Relaxed structures from a DFT study of an O vacancy near the interface of orthorhombic Hf0.5Zr0.5O2(100) on amorphous Al2O3

They can include metastable forms and reference structures, such as a clean host or a free molecule. Learned potentials proposed many of the starting structures, and made any amorphous part.

A periodic cell (Al108Hf50O361Zr50, charge +1, net moment 1 μB), relaxed in HSE06:
569
Lattice="11.3553 11.343 0 -11.2586 11.343 0 0 0 24.4208" pbc="T T T"
O -4.146 15.308 0.048
O -7.692 8.174 0.115
O 3.619 8.177 0.118
O -3.776 8.677 0.106
O 7.525 8.684 0.107
O -6.824 10.778 0.093
O 4.485 10.777 0.096
O -5.052 12.942 0.095
O 6.261 12.938 0.104
O 7.161 15.309 0.062
O 1.393 3.395 0.176
O -2.676 6.107 0.173
O 1.425 14.74 0.169
O -6.555 15.839 0.235
O 4.751 15.835 0.234
O -2.632 17.454 0.171
O -1.232 10.076 0.39
O 10.071 10.076 0.385
O -0.168 6.461 0.518
O -9.499 10.99 0.516
O 1.814 10.994 0.519
O -2.272 13.532 0.496
O 9.022 13.529 0.483
O -0.123 17.807 0.517
Zr -4.892 11.109 0.939
Zr 6.414 11.107 0.948
Zr -2.436 4.251 1.149
Zr 4.146 6.385 1.055
Zr -9.342 12.979 1.133
Zr 1.96 12.988 1.132
Zr -2.39 15.594 1.146
Zr 4.195 17.725 1.052
Zr -0.204 8.317 1.227
Zr -0.156 19.663 1.226
Hf 1.079 5.067 1.417
Hf 1.122 16.413 1.417
Hf -3.752 7.213 1.503
Hf -8.059 9.732 1.457
Hf 3.247 9.733 1.464
Hf -1.387 11.962 1.548
Hf 9.918 11.964 1.547
Hf -5.717 14.386 1.464
Hf 5.589 14.385 1.466
Hf -3.703 18.562 1.505
O -7.478 13.174 1.81
O 3.826 13.171 1.807
O -3.151 10.963 1.962
O 8.157 10.964 1.966
O -0.657 4.052 2.081
O 1.538 8.612 2.075
O -0.612 15.401 2.082
O 1.586 19.955 2.072
O -5.379 6.189 2.239
O 5.926 6.201 2.244
O -1.855 7.926 2.419
O -1.808 19.273 2.419
O 0.416 1.148 2.486
O 2.798 5.649 2.519
O -6.219 10.22 2.462
O 5.088 10.219 2.466
O 0.465 12.49 2.489
O 2.844 16.993 2.521
O -3.951 14.762 2.56
O 7.356 14.758 2.566
O -7.45 8.007 2.734
O 3.856 8.008 2.744
O -5.203 12.567 2.709
O 6.101 12.564 2.713
O 1.627 3.408 2.794
O -2.939 5.672 2.798
O 1.674 14.75 2.789
O -2.893 17.019 2.8
O -0.749 10.294 2.873
O -0.698 21.638 2.867
O 0.384 6.418 3.099
O -4.203 8.553 3.099
O 7.105 8.556 3.109
O -8.656 10.957 3.112
O 2.651 10.951 3.12
O 0.431 17.763 3.099
O -1.858 13.123 3.211
O 9.447 13.123 3.208
O -6.373 15.306 3.214
O 4.931 15.3 3.216
Zr -2.51 9.657 3.702
Zr 8.802 9.66 3.707
Zr -6.908 11.979 3.721
Zr 4.397 11.977 3.725
Zr -0.158 2.895 3.777
Zr 2.112 7.431 3.787
Zr -0.11 14.237 3.776
Zr 2.165 18.773 3.782
Zr -4.713 5.13 3.859
Zr -4.664 16.476 3.86
Hf 3.078 4.087 4.112
Hf -1.42 6.371 4.074
Hf 5.334 8.648 4.09
Hf -5.974 8.651 4.083
Hf -10.499 10.9 4.093
Hf 0.807 10.897 4.1
Hf -3.694 13.188 4.073
Hf 7.61 13.187 4.076
Hf 3.125 15.429 4.112
Hf -1.371 17.715 4.075
O -3.565 11.121 4.633
O 7.739 11.12 4.638
O -8.054 13.372 4.637
O 3.246 13.369 4.635
O -1.277 4.346 4.676
O -5.843 6.62 4.709
O 5.472 6.621 4.726
O 0.964 8.866 4.659
O -1.236 15.689 4.671
O 1.014 20.211 4.652
O 0.163 1.285 5.123
O 2.425 5.827 5.118
O -2.078 8.105 5.088
O -6.603 10.393 5.114
O 4.706 10.389 5.12
O 0.213 12.627 5.125
O 2.474 17.172 5.122
O -2.029 19.448 5.089
O -4.308 14.881 5.179
O 6.995 14.879 5.186
O 1.328 3.546 5.416
O -3.199 5.831 5.382
O -7.737 8.124 5.381
O 3.57 8.121 5.395
O -0.915 10.371 5.446
O -5.438 12.643 5.381
O 5.867 12.64 5.382
O 1.374 14.891 5.412
O -3.157 17.179 5.394
O -0.869 21.716 5.438
O -0.165 6.581 5.811
O -4.666 8.864 5.798
O 6.641 8.865 5.816
O -9.197 11.098 5.829
O 2.111 11.094 5.835
O -2.399 13.38 5.825
O 8.908 13.381 5.824
O 4.407 15.644 5.842
O -6.891 15.652 5.842
O -0.115 17.923 5.81
Zr -2.557 4.085 6.411
Zr 4.232 6.363 6.41
Zr -0.293 8.632 6.402
Zr -4.785 10.899 6.386
Zr 6.515 10.901 6.392
Zr -9.293 13.129 6.403
Zr 2.01 13.129 6.404
Zr -2.499 15.428 6.409
Zr 4.287 17.707 6.404
Zr -0.232 19.976 6.392
Hf 0.962 5.143 6.719
Hf -3.537 7.421 6.711
Hf -8.036 9.697 6.737
Hf 3.268 9.698 6.745
Hf -1.271 11.96 6.722
Hf 10.043 11.966 6.714
Hf -5.753 14.221 6.742
Hf 5.549 14.217 6.746
Hf 1.022 16.489 6.721
Hf -3.488 18.769 6.723
O -0.728 3.99 7.319
O -5.219 6.265 7.26
O 6.074 6.303 7.309
O 1.543 8.596 7.309
O -2.986 10.836 7.322
O 8.327 10.837 7.319
O -7.47 13.091 7.324
O 3.838 13.063 7.314
O -0.669 15.341 7.312
O 1.596 19.939 7.303
O 0.464 1.122 7.729
O 2.725 5.671 7.692
O 0.513 12.456 7.729
O 2.789 17.015 7.707
O -1.774 7.952 7.763
O -6.247 10.212 7.793
O 5.055 10.204 7.799
O 7.318 14.749 7.761
O -3.992 14.768 7.751
O -1.722 19.308 7.764
O -2.851 5.669 7.993
O 3.913 7.94 8.027
O -7.395 7.96 8.002
O -0.657 10.202 8.038
O -5.108 12.504 8.043
O 6.198 12.489 8.048
O -2.797 17.021 7.992
O -0.585 21.552 8.02
O 1.614 3.391 8.06
O 1.669 14.735 8.059
O 0.446 17.646 8.45
O 0.389 6.292 8.459
O -4.127 8.521 8.451
O 7.193 8.531 8.496
O -8.6 10.824 8.494
O 2.702 10.811 8.506
O -1.84 13.122 8.479
O 9.462 13.102 8.493
O 4.96 15.327 8.492
O -6.342 15.359 8.496
Zr -0.191 2.86 9.049
Zr -4.673 5.153 9.011
Zr 2.122 7.383 8.999
Zr -6.851 11.92 9.05
Zr 4.445 11.918 9.049
Zr -0.135 14.205 9.046
Zr -4.608 16.504 9.017
Zr 2.191 18.724 9.004
Zr -2.453 9.707 9.082
Zr 8.889 9.728 9.05
Hf -10.459 10.819 9.293
Hf 0.833 10.809 9.295
Hf -1.352 17.734 9.345
Hf 3.113 3.977 9.355
Hf -1.417 6.386 9.356
Hf -5.908 8.57 9.406
Hf 5.397 8.559 9.42
Hf -3.635 13.184 9.414
Hf 7.661 13.171 9.427
Hf 3.161 15.342 9.37
O -5.916 6.532 9.833
O 0.951 8.808 9.931
O 1.003 20.154 9.92
O -1.201 4.365 10.034
O 5.463 6.544 9.976
O 7.71 11.121 9.999
O -3.572 11.169 9.985
O -8.034 13.306 9.964
O 3.266 13.309 9.955
O -1.156 15.716 10.004
O 2.515 5.726 10.217
O 2.512 17.073 10.239
O 0.219 1.194 10.296
O 0.266 12.529 10.295
O -4.188 14.936 10.32
O 7.094 14.92 10.339
O -1.992 8.111 10.418
O -1.948 19.479 10.417
O -3.231 5.877 10.548
O -6.547 10.331 10.509
O 4.763 10.318 10.524
O -3.158 17.235 10.542
O -0.984 10.427 10.636
O 10.33 10.439 10.625
O 1.327 3.48 10.725
O 3.526 8.05 10.659
O -7.766 8.058 10.664
O -5.5 12.693 10.727
O 5.803 12.676 10.728
O 1.369 14.82 10.727
O -4.507 8.896 11.005
O 6.689 8.8 11.124
O -0.174 6.609 11.181
O -9.183 10.92 11.194
O 2.136 10.921 11.198
O 8.942 13.346 11.172
O -2.342 13.366 11.16
O 4.427 15.574 11.235
O -0.134 17.966 11.18
O -6.876 15.573 11.256
Zr -9.378 12.893 11.534
Zr 1.926 12.901 11.531
Zr 4.045 6.245 11.618
Zr -0.237 8.748 11.65
Zr -2.628 15.488 11.642
Zr 4.155 17.617 11.64
Zr -0.166 20.108 11.643
Zr -2.697 4.152 11.656
Zr 6.522 10.843 11.716
Zr -4.782 10.853 11.705
Hf 0.743 5.017 11.898
Hf 0.845 16.398 11.887
Hf -3.292 18.772 11.932
Hf -3.428 7.411 11.966
Hf -7.905 9.533 12.121
Hf 3.389 9.535 12.102
Hf -1.245 11.95 12.177
Hf 10.063 11.948 12.182
Hf 5.366 14.063 12.232
O -5.402 6.842 12.341
Hf -5.949 14.046 12.253
O -0.886 4.104 12.692
O 2.302 5.928 12.703
O -2.858 10.686 12.719
O 8.44 10.65 12.709
O -0.818 15.489 12.668
O 2.398 17.271 12.726
O 1.539 8.525 12.789
O -7.86 13.306 12.793
O 3.457 13.316 12.773
O 1.563 19.878 12.79
O 0.387 1.64 12.927
O 0.429 12.992 12.923
O -4.163 14.705 12.949
O 7.15 14.697 12.969
O -3.004 5.697 13.101
O -1.628 8.083 13.127
O -0.166 10.344 13.102
O -3.018 17.058 13.056
O -1.581 19.422 13.126
O -0.131 21.69 13.108
O -6.097 9.781 13.179
O 5.2 9.763 13.244
O -5.167 12.238 13.221
O 6.135 12.222 13.214
O 3.91 7.605 13.324
O -7.489 7.698 13.433
O 7.369 8.211 13.794
O -3.917 8.258 13.827
O -1.872 1.939 13.92
O 1.348 3.878 13.908
Al -5.676 7.8 13.893
Al 5.614 7.905 13.923
O -8.431 10.434 13.905
O 2.877 10.426 13.899
O -1.834 13.324 13.904
Al -0.299 14.332 13.946
O 1.407 15.218 13.913
Al -0.342 2.959 13.971
Al 2.09 7.138 14.038
Al -2.637 9.507 14.086
Al 8.665 9.489 14.084
O -6.866 15.135 14.148
O 4.452 15.138 14.144
Al 2.162 18.501 14.051
Al 2.865 2.899 14.21
Al 1.207 9.907 14.2
Al 2.927 14.245 14.197
Al 1.255 21.258 14.202
Al -3.345 14.075 14.358
Al 7.983 14.059 14.367
O 0.298 6.378 14.481
O 0.361 17.717 14.466
O 5.891 6.115 14.632
Al -1.144 7.356 14.742
Al -3.6 17.114 14.72
Al -1.066 18.706 14.748
Al -3.626 5.725 14.757
O -5.377 6.073 14.794
Al 6.437 11.661 14.849
Al -4.862 11.666 14.851
Al -7.095 9.94 15.022
Al 4.19 9.984 15.046
Al 4.456 5.201 15.162
Al 4.519 16.516 15.205
O 2.747 5.832 15.316
O 1.634 8.42 15.276
O -3.532 10.545 15.272
O 7.742 10.506 15.261
O 1.628 19.767 15.29
O -3.195 4.125 15.422
Al 0.952 4.962 15.408
O -1.264 9.055 15.395
O -3.189 15.508 15.393
Al 1.008 16.309 15.405
O 2.801 17.159 15.351
O -1.231 20.399 15.39
O -6.034 8.52 15.494
O 5.221 8.526 15.528
O 7.064 13.134 15.489
O -4.259 13.152 15.49
O 2.376 13.432 15.549
O -0.501 3.853 15.608
O -10.539 10.974 15.637
O 0.777 10.966 15.639
O -8.982 13.467 15.571
O -0.469 15.225 15.584
O -2.4 6.607 15.734
O -2.352 17.958 15.706
O -6.25 11.319 15.812
O 5.054 11.341 15.827
O -8.072 9.929 16.536
Al 1.701 12.238 16.521
Al -9.642 12.252 16.531
Al -0.301 9.97 16.592
O 3.219 9.968 16.556
Al -1.911 15.342 16.643
Al -0.256 21.312 16.587
Al -1.934 3.956 16.687
O 4.446 4.928 16.918
Al -5.19 8.146 17.006
Al 6.09 8.152 17.032
Al 2.211 8.645 16.953
Al -3.107 10.303 16.97
Al 8.189 10.293 16.962
O 4.483 16.242 16.958
Al 2.247 19.982 16.955
O 1.176 5.246 17.218
Al -3.942 13.332 17.188
Al 7.372 13.327 17.188
O 1.207 16.577 17.222
O -2.238 2.304 17.32
O -3.454 8.627 17.333
O 7.831 8.62 17.333
O -2.192 13.68 17.267
O -4.662 6.457 17.433
O -1.503 10.907 17.441
O 9.788 10.882 17.43
O -4.625 17.795 17.374
Al 2.926 5.673 17.488
Al -6.982 11.004 17.5
Al 4.33 11.025 17.521
Al 2.96 17.005 17.486
Al -2.754 6.877 17.675
O 7.319 11.63 17.742
Al -2.716 18.224 17.665
O 0.425 1.345 17.785
O 3.104 7.394 17.768
O 0.71 9.166 17.802
O -3.962 11.643 17.76
O 0.505 12.719 17.754
O 3.124 18.725 17.778
O 0.751 20.511 17.808
O -5.965 9.42 17.931
O 5.335 9.443 17.945
O -8.489 11.983 17.855
O 2.831 12.005 17.873
O -4.833 14.569 17.874
O 6.486 14.57 17.871
Al -5.329 16.204 17.895
Al 5.977 16.202 17.915
O -2.309 5.078 17.992
O -2.296 16.428 17.974
Al -1.163 12.551 18.199
O -0.982 7.158 18.26
Al 10.113 12.493 18.289
O -0.943 18.494 18.251
Al 0.212 5.863 18.59
Al 0.252 17.197 18.593
O -6.211 11.647 19.004
O 5.097 11.661 19.027
Al -9.634 12.43 19.184
Al 1.67 12.43 19.185
O 3.113 5.351 19.298
Al 0.039 8.342 19.309
O 3.139 16.687 19.306
Al 0.077 19.681 19.303
O 1.22 7.01 19.473
Al -4.383 11.452 19.472
Al 6.926 11.47 19.46
O 1.246 18.344 19.489
Al -6.319 9.216 19.615
Al 5 9.237 19.634
O 1.67 2.85 19.746
O -3.33 6.806 19.726
O -5.405 16.29 19.661
O 5.895 16.279 19.68
O -3.291 18.15 19.712
O -1.11 2.149 19.802
O -0.45 4.755 19.783
Al 3.056 7.256 19.766
O -8.096 9.198 19.843
O -1.088 13.447 19.768
O 1.703 14.187 19.754
O -0.43 16.071 19.761
Al 3.091 18.586 19.765
O -6.325 7.476 19.871
O 4.998 7.492 19.859
O 3.222 9.209 19.853
O 8.864 11.552 19.939
Al -2.265 5.148 19.962
O -10.788 11.187 19.997
O 0.514 11.179 19.985
O -2.515 11.51 20.043
Al -2.235 16.482 19.951
O -1.479 8.903 20.145
O -1.442 20.249 20.135
Al 3.045 3.887 20.246
O -3.2 3.721 20.323
Al -5.007 6.457 20.347
Al 6.299 6.46 20.348
O -6.821 14.182 20.332
O -3.154 15.043 20.311
Al 3.082 15.225 20.253
Al 0.088 3.224 20.425
O -4.912 10.02 20.362
O 6.422 10.042 20.367
Al -6.83 12.425 20.447
O -4.472 12.98 20.362
O 6.87 12.982 20.369
O 4.484 14.181 20.35
Al 0.105 14.54 20.41
O -8.509 11.888 20.513
O 2.785 11.89 20.523
Al 4.459 12.429 20.463
Al -5 14.728 20.473
Al 6.314 14.727 20.495
Al -2.683 13.314 20.64
Al 8.65 13.35 20.639
Al -1.079 10.596 20.667
Al 10.245 10.588 20.664
Al -9.259 10.239 20.751
Al 2.043 10.24 20.757
O 0.823 8.934 20.976
O 0.856 20.286 20.974
Al -2.406 7.7 21.15
Al -2.361 19.042 21.145
O -1.988 5.999 21.574
O -1.949 17.338 21.56
O 3.038 7.175 21.806
O 3.072 18.516 21.81
O 2.505 4.301 21.938
O 2.539 15.637 21.942
O -3.57 8.714 22.04
O 7.735 8.71 22.04
O -6.269 11.644 21.968
O 5.029 11.647 21.975
O 0.217 2.773 22.133
O -4.895 6.257 22.085
Al -4.999 10.297 22.113
Al 6.303 10.312 22.119
O 0.238 14.102 22.12
O -4.852 17.606 22.083
O -5.044 14.878 22.285
O 6.281 14.863 22.302
O 0.466 6.362 22.45
Al 0.262 8.119 22.416
O -8.529 10.093 22.42
O 2.774 10.096 22.427
O -1.023 10.562 22.419
O 10.264 10.568 22.415
O -2.541 13.412 22.41
O 8.785 13.411 22.407
O 0.507 17.697 22.449
Al 0.312 19.454 22.412
Al 2.124 5.909 22.648
O -6.016 8.89 22.563
O 5.289 8.897 22.553
Al 2.166 17.245 22.652
Al -7.719 8.55 22.806
Al 3.587 8.555 22.809
Al 1.791 2.986 22.925
O -1.447 7.988 22.909
Al 1.814 14.322 22.918
O -1.4 19.328 22.897
Al -4.718 7.781 23.116
Al 6.585 7.787 23.115
Al -7.628 11.481 23.109
Al 3.67 11.483 23.121
Al -1.248 6.005 23.299
Al -1.207 17.346 23.292
Al -1.122 2.475 23.422
Al -2.469 9.578 23.413
Al 8.835 9.58 23.408
O -3.894 10.864 23.4
O 7.415 10.87 23.397
O -8.532 12.946 23.397
O 2.763 12.948 23.395
Al -1.09 13.814 23.426
Al 7.349 13.841 23.41
Al -3.989 13.85 23.385
Al -5.207 16.333 23.413
Al 6.105 16.326 23.416
O -1.269 4.228 23.787
O 0.806 8.941 23.84
Al 0.235 10.678 23.824
O -1.228 15.572 23.781
O 0.848 20.285 23.833
Al 0.278 22.021 23.821
O -0.174 1.094 24.232
O -0.126 12.437 24.233
O -5.382 6.685 24.342
O 5.924 6.688 24.34
O 2.426 5.831 24.375
O 2.472 17.172 24.378
